{"formula": "Mg3Te5Zn2", "sg": "I-4m2, no. 119", "xc": "r²SCAN", "remark": "without LO-TO splitting", "top zone-centre optical mode [1/cm]": 299}
{"formula": "chalcopyrite beryllium silicon nitride", "sg": "I-42d, no. 122", "xc": "r²SCAN", "remark": "without LO-TO splitting", "top zone-centre optical mode [1/cm]": 902}